r²SCAN on HSE06 geometries gives substitutional aluminum on the silicon site adjacent to substitutional sulfur on the oxygen site (AlSi–SO) in quartz (SiO2) (P3221) (charge +2, spin 1/2, about C1 symmetry, nucleus: S with 1 O at 1.58 Å and 1 Si at 2.35 Å, part of the defect and with the most spin) (remark: the isotropic part lacks core polarization) an isotropic hyperfine parameter a for ³³S of 72.9 MHz and a ³³S anisotropic hf interaction constant b (A_parallel = a_iso + 2b) of 78.4 MHz.
DD-PBE0 on HSE06 geometries predicts that S on Si's site next to S on Si's site in diamond cubic Si (Fd-3m) (charge +1, spin 1/2, about D3d symmetry, nucleus: S with 3 Si at 2.29 to 2.30 Å, part of the defect, 2.29 Å from the atom with the most spin, mean of 2 alike) (remark: probably depends on the cell's size; sensitive to the k-mesh; the isotropic part lacks core polarization) has an isotropic hyperfine parameter a for ³³S of 99.8 MHz and a ³³S anisotropic hf interaction constant b (A_parallel = a_iso + 2b) of 0.70 MHz.